{"compound": "Al3Zr5", "space_group": "#193", "measured": "Al3Zr5 (phase not stated): density = 5.392 g/cm³ (X-ray density)", "method": "r²SCAN+rVV10", "density ρ [g/cc]": 5.38, "E_compound − E_competing phases [meV/atom]": 66, "crystal binding energy relative to isolated atoms [eV atom⁻¹]": 5.52, "DOS at EF [per eV per atom]": 1.10}
{"compound": "AlFe3H", "space_group": "#221", "method": "DFT (r2SCAN)", "density ρ [g/cc]": 6.40, "crystal binding energy relative to isolated atoms [eV atom⁻¹]": 4.10, "DOS at EF [per eV per atom]": 0.449}
{"compound": "RbCu2I3", "space_group": "Cmcm", "method": "DFT (r2SCAN)", "ion-clamped dielectric constant": 4.13}
{"compound": "MgN2V", "space_group": "#166", "method": "DFT (r2SCAN)", "atomic volume [Å³/atom]": 9.2}
{"compound": "Au2MgPr", "space_group": "#194", "method": "a learned potential, at 300 K with vibrations, on a structure that the potential relaxed and DFT didn't", "MLIP atomic volume at 300 K with phonon contributions [Å³/atom]": 22.01}
{"compound": "matlockite (lead fluorochloride)", "method": "DFT (r2SCAN)", "mean refractive index change per unit pressure [10⁻³ per GPa]": 11.04, "highest photoelastic stress coefficient [per TPa]": 29.29, "max. AOFM for longitudinal acoustic waves [10⁻¹⁵ s³/kg]": 31.3}
{"compound": "Br2CsGaS", "space_group": "#33", "method": "DFT (PBEsol)", "formation energy from the elements [eV atom⁻¹]": -1.21}
{"compound": "caesium hydride", "space_group": "#194", "method": "r²SCAN+rVV10", "magnetic moment [μB per atom]": 0.00}
{"compound": "AsCaSn", "space_group": "#129", "method": "phonons alone in r²SCAN, at 300 K", "r2SCAN electron mean free path at 300 K [nm]": 8.2}
{"compound": "ZnTiN2", "space_group": "Pna21", "method": "DFT (r2SCAN)", "formation energy from the elements [eV atom⁻¹]": -1.06}
{"compound": "Cd2Hg", "space_group": "#139", "method": "r²SCAN, from the optical spectrum", "Drude plasma frequency [eV]": 8.01}
{"compound": "Ag2MgZn", "space_group": "#225", "method": "phonons alone in r²SCAN, at 300 K", "r2SCAN electron mean free path at 300 K [nm]": 19.2}
{"compound": "LuTaCN", "space_group": "P4/nmm", "method": "r²SCAN+rVV10", "spin polarization of the current (negative for minority spin) [%]": 0.0, "rms group velocity of electrons at the Fermi energy [10⁵ m/s]": 8.42, "min. plasma freq. over all directions [eV]": 0.60, "electron mean free path–resistivity product λρ_0 [10⁻¹⁶ Ω m²]": 19.6, "ρ × λ (best axis) [10⁻¹⁶ Ω m²]": 13.2, "product of bulk resistivity and mean free path along the least favourable axis [10⁻¹⁶ Ω m²]": 850.2}
{"compound": "AlB4Ta", "space_group": "#191", "method": "DFT (r2SCAN)", "density ρ [g/cc]": 7.90, "E_compound − E_competing phases [meV/atom]": 46, "crystal binding energy relative to isolated atoms [eV atom⁻¹]": 6.43, "DOS at EF [per eV per atom]": 0.11}
{"compound": "H4PtY2", "space_group": "#139", "method": "DFT (r2SCAN)", "atomic volume [Å³/atom]": 11.7}
{"compound": "AuH2Pd2", "space_group": "#139", "method": "HSE06, intrinsic part, bands filled at 300 K", "HSE06 SHC [ħ/e S/cm]": 195, "SHC for spin along the spin-current direction (HSE06) [ħ/e S/cm]": 23}
{"compound": "NTc3", "space_group": "#187", "method": "DFT (r2SCAN)", "magnetic moment [μB per atom]": 0.00}
{"compound": "Au2Nb2Ti", "space_group": "#107", "method": "DFT (r2SCAN)", "formation energy from the elements [eV atom⁻¹]": -0.27}
{"compound": "COZr2", "space_group": "#166", "method": "DFT (r2SCAN)", "computed band gap Eg [eV]": 0.00}
{"compound": "HgI2Pb2S2", "space_group": "#12", "method": "DFT (r2SCAN)", "ion-clamped dielectric constant": 7.07}
{"compound": "As2CaMn2", "space_group": "#164", "method": "DFT (r2SCAN)", "mh* along the heaviest direction [m₀]": 1.41, "energy separation between the highest and second-highest valence bands at the VBM k-point [eV]": 0.00, "smallest splitting between the lowest and next conduction bands near the conduction band minimum [eV]": 0.83, "smallest separation ΔE_min to the next band for near-edge hole states [eV]": 0.00}
{"compound": "Ca3O12Si3Tb2", "space_group": "#230", "method": "DFT (PBEsol)", "ion-clamped dielectric constant": 3.48, "min. optical phonon freq. (Γ point) [cm^-1]": 53, "highest zone-centre vibrational frequency including the LO shift [cm^-1]": 953, "width of the range with a negative dielectric constant within the 770–1250 cm⁻¹ window [cm^-1]": 120}
{"compound": "Be4S5Zn", "space_group": "#44", "system": "temperature: 300, bands: hse06, carriers: holes, doping: 19", "method": "perturbation theory (r²SCAN)", "high-frequency dielectric constant ε∞ used in the AMSET calculation": 5.1}
{"compound": "Na2Nb4O11", "space_group": "#5", "method": "DFT (r2SCAN)", "formation energy from the elements [eV atom⁻¹]": -2.79}
{"compound": "AuBa2Li", "space_group": "#194", "method": "DFT (r2SCAN)", "atomic volume [Å³/atom]": 40.1}
{"compound": "BiO2Th2", "space_group": "#139", "method": "DFT (r2SCAN)", "density ρ [g/cc]": 11.06, "E_compound − E_competing phases [meV/atom]": -17, "crystal binding energy relative to isolated atoms [eV atom⁻¹]": 6.80, "DOS at EF [per eV per atom]": 0.02}
{"compound": "Ca3Y2Sc3Al4", "space_group": "P4/mmm", "method": "DFT (r2SCAN)", "atomic volume [Å³/atom]": 26.3}
{"compound": "cubic Laves phase ytterbium dialuminide", "method": "DFT (PBEsol)", "PBEsol (∂P/∂T)_V at 300 K [MPa/K]": 2.98}
{"compound": "RbBaLaBr6", "space_group": "P-6", "system": "no spin", "method": "r²SCAN+rVV10", "density ρ [g/cc]": 4.88, "crystal binding energy relative to isolated atoms [eV atom⁻¹]": 4.14}
{"compound": "B4Hf3ScSn2", "space_group": "#156", "method": "DFT (r2SCAN)", "magnetic moment [μB per atom]": 0.00}
{"compound": "wurtzite zinc(II) sulfide", "system": "temperature: 300", "method": "Boltzmann equation in PET-MAD, on a structure that the potential relaxed and DFT didn't", "relative coherence contribution to the lattice thermal conductivity at 300 K (BTE, machine-learned potential) [%]": 0.0, "Γ_4ph/Γ_total of heat-carrying modes (300 K, BTE, ML potential) [%]": 22, "mean free path above which phonons carry half of the heat at 300 K (Boltzmann transport, machine-learned potential) [nm]": 452.1}
{"compound": "Cs2F6NaSb", "space_group": "#225", "method": "DFT (r2SCAN)", "density ρ [g/cc]": 4.66, "E_compound − E_competing phases [meV/atom]": 64, "crystal binding energy relative to isolated atoms [eV atom⁻¹]": 3.82}